Formula & Symmetry & Case & Method & Result \\
\hline
Er$_{4}$Sb$_{3}$Se & R-3m & (01-15) slab & r²SCAN+rVV10 & E$_{vac}$ − E$_{F}$ 3.71 eV \\
La3CrTi3O12 & Pm & - & r²SCAN+U & calculated density 5.71 g/cm³; energy relative to competing phases 38 meV atom⁻¹ \\
Sr8Y3Cu8Nb4O29(BO3) & P1 & - & r²SCAN+U & net spin moment 0.00 μ_B/atom \\
Ir3Ge & I4/mcm & (101) surface & r²SCAN & specific surface energy 2.11 J m⁻² \\